We ran r2SCAN on AgCu2Sn (I-4m2) (at the lattice parameters of AgCu2Al) and found that its mean distance to the closest neighbouring atom is 2.642 Å and its mean Sn-site bond distance (CN = 12) is 2.680 Å.

We ran PBEsol on Pb2MgSnSe4 (P2/m) (+0.75% [010] uniaxial strain) and found that its computed band gap is 0.00 eV.

We ran rVV10 on Sn3NbS2Se3 (P3m1) and found that its mean atomic volume is 25.3 Å3/atom.

When SrCaS2 (R-3m) is calculated with DD-RSH-CAM, the computed band gap is 4.03 eV.

When Ta2Pt2In (I4/mmm) is calculated with BEEF-vdW, the mean atomic volume is 18.4 Å3/atom.

When niobium disilicide (Cmcm) is calculated with PBEsol, the heat of formation is -0.50 eV atom⁻¹. In the lab, NbSi2 (P6222) shows a formation enthalpy of -32.1 kcal/mol (298 K).

We ran HSE06 on LaN2 (C2/c) and found that its mean atomic volume is 14.5 Å3/atom.

We ran PET-OMAD-S+D3(BJ) (machine-learned potential) on CuInSe2 (P-4m2) (-1.5% biaxial strain in the (001) plane) and found that its direction-averaged lattice contribution to the thermal conductivity at room temperature is 4.988 W/(m K), its in-plane (⊥ c) lattice thermal conductivity at room temperature is 5.227 W/(m K), its κL,c(300 K) is 4.509 W/(m K) and its average lattice thermal conductivity of the isotopically pure crystal at room temperature is 5.037 W/(m K). Experimentally, unstrained CuInSe2 (I-42d) has a thermal conductivity of 0.086 W/(cm K) (273 K). Experimentally, unstrained CuInSe2 (chalcopyrite, I-42d) has a thermal conductivity of 3.7 W/(m K) (300 K).

We ran TM on C54 titanium disilicide (Fddd) (uniaxially strained by +2.4% along [100], zero transverse strain) and found that its density of states N(E) averaged over approximately EF ± 0.2 eV is 0.362 states/eV per atom, its strain energy is 7.883 meV atom⁻¹ and its uniaxial tensile stress (negative in compression) is 7.802 GPa.

We ran PBEsol+SOC on Ti3Ge (Pm-3n) and found that its density of states N(E) averaged over approximately EF ± 0.2 eV is 1.533 states/eV per atom.

When Ag3BiSe4 (C2/m) is calculated with r2SCAN, the heat of formation is -0.19 eV atom⁻¹.

We ran PBEsol on Sr2MgBN3 (P4/mmm) and found that its CBM effective mass is 0.19 m₀.

We ran PBEsol on CaVMnP2 (I-4m2) and found that its total magnetic moment per atom is 0.37 μB per atom.

We ran r2SCAN on KLi2SbSe3S (Cm) and found that its total (electronic + ionic) dielectric constant is 7.9.

We ran r2SCAN on ZrSn2S5Se (Cm) and found that its computed band gap is 0.74 eV.

We ran PBEsol on CsRb2As (Fm-3m) and found that its bulk modulus B is 14 GPa.

We ran r2SCAN on Pb3HgTe4 (C2/m) and found that its mean atomic volume is 33.4 Å3/atom.

We ran r²SCANh on RbCdP (P4/nmm) and found that its computed band gap is 1.38 eV.

We ran HSE06 on Ta5Hg (P4/mmm) and found that its lowest Γ-point phonon frequency excluding acoustic modes (imaginary reported as negative) is 42.85 cm⁻¹.

When ScInW2N6 (Pm) is calculated with PET-OMAD-S (machine-learned potential), the bulk modulus B is 119 GPa.

We ran HSE06+D3(BJ) on SbTeCl (C2/m) (at the lattice parameters of SbSeCl) (remark: doubtful: the gap is so narrow that the bands may be crossed or inverted) and found that its computed band gap is 0.11 eV.

When Ag2Al2Se2TeS (P1) is calculated with MACE-MPA-0 (machine-learned potential), the mean atomic volume is 25.9 Å3/atom.

When AgAu2TlTiS4 (P-42m) is calculated with PBEsol, the mean high-frequency relative permittivity is 8.085 and the mean long-wavelength refractive index is 2.844.

When LuTaSe4 (P2/c) is calculated with PBEsol, the mean atomic volume is 23.6 Å3/atom.